formula, system, functional, remark, result
hydroxylated monoclinic ZrO2(-111) surface (4.5 bridging OH/nm²), "O atom (bonded to Mo, and to Zr of the surface) of intact adsorbed MoO2Cl2, surface coverage 0.75 nm⁻²", HSE06 ΔSCF on r2SCAN+rVV10 geometries, "its lab check passed, but had no case like this; a bond of the surface opens", O 1s XPS peak position on a binding-energy scale zeroed at the adsorbate-free surface's vacuum level and calibrated with one measured line 535.67 eV; O 1s relative binding energy (substrate line set to zero) 1.03 eV
bare a-InGaZnO4 surface, "surface O atom (bonded to Ga, and to C of the adsorbate; 0.4 Å above the adsorbate-free surface's top heavy atom) beside intact adsorbed W(CO)6, surface coverage 0.86 nm⁻²", HSE06 ΔSCF on r2SCAN+rVV10 geometries, "its lab check passed, but had no case like this; one small patch, and a learned potential made the glass; a bond of the surface opens", O 1s XPS peak position on a binding-energy scale zeroed at the adsorbate-free surface's vacuum level and calibrated with one measured line 537.80 eV; O 1s relative binding energy (substrate line set to zero) 1.76 eV
"hydroxylated monoclinic HfO2(-111), with 2.3 terminal OH and 2.3 bridging OH per nm²", "surface O atom (bonded to 2 Hf, and to Hf of the adsorbate; 0.6 Å below the adsorbate-free surface's top heavy atom) beside the adsorbed product of the step O-H* + HfI4 → O-HfI3* + HI, coverage 0.76 per nm²", PBEsol ΔSCF on r2SCAN+rVV10 geometries, "its lab check passed, but had no case like this; the product may have lower forms", O 1s XPS peak position on a binding-energy scale zeroed at the adsorbate-free surface's vacuum level and calibrated with one measured line 535.51 eV; O 1s relative binding energy (substrate line set to zero) 0.16 eV
Si(100)-(2×1) with one OH and one H coadsorbed on each dimer in a non-alternating arrangement along the row, "O atom (in CO2; bonded to C, and to Si of the surface) of reacted CO2 (inserted into a surface Si-Si bond), surface coverage 0.85 nm⁻²", r2SCAN ΔSCF on r2SCAN+rVV10 geometries, other products may be lower, O 1s XPS peak position on a binding-energy scale zeroed at the adsorbate-free surface's vacuum level and calibrated with one measured line 536.61 eV
"hydroxylated α-Al2O3(0001), with 15.3 bridging OH per nm²", "surface O atom (bonded to H and 2 Al, and to O of the adsorbate; donating 2 H bonds to O; level with the adsorbate-free surface's top heavy atom) beside adsorbed atomic O, coverage 0.73 per nm²", r2SCAN ΔSCF on r2SCAN+rVV10 geometries, -, O 1s XPS peak position on a binding-energy scale zeroed at the adsorbate-free surface's vacuum level and calibrated with one measured line 538.03 eV; O 1s relative binding energy (substrate line set to zero) 3.79 eV; initial-state contribution to the O 1s core-level shift relative to the substrate peak 3.42 eV; final-state (screening) contribution to the O 1s binding energy shift from the substrate line 0.37 eV
α-cristobalite SiO2(101) with 4.9 single silanols per nm², "O atom (in a molecule with no bond to the surface; bonded to H and C; accepting an H bond from O, donating an H bond to O) of intact adsorbed 2,2,6,6-tetramethyl-3,5-heptanedione (enol), coverage 0.61 per nm²", PBEsol ΔSCF on r2SCAN+rVV10 geometries, "its lab check passed, but had no case like this", O 1s XPS peak position on a binding-energy scale zeroed at the adsorbate-free surface's vacuum level and calibrated with one measured line 539.05 eV; O 1s relative binding energy (substrate line set to zero) 1.10 eV
gaseous acetone, "O atom (bonded to C), isolated molecular species", HSE06 ΔSCF on r2SCAN+rVV10 geometries, -, "O 1s binding energy (referenced to the vacuum level, calibrated to one measured line) 537.80 eV; O 1s binding energy shift relative to O bonded to 2 H in gas-phase H2O -2.10 eV"
monoclinic HfO2(010) between W(110) electrodes with 5.6 more O per nm², "O atom (bonded to 1 Al at 2.00 Å, 2 W at 2.12 to 2.33 Å and 1 Hf at 2.28 Å; bonded to the added Al; 1.8 Å into the monoclinic HfO2(010) from the electrode's outer plane) at Al on Hf's site (3.0 Å into the monoclinic HfO2(010) from the electrode's outer plane) in a stack", PBEsol ΔSCF on r2SCAN geometries, atoms' shifts narrowly missed their lab check; one small model of the interface; the oxide's binding energies are probably too high, "O 1s core-electron binding energy (CEBE) from the Fermi level, with one-line calibration to experiment 530.76 eV"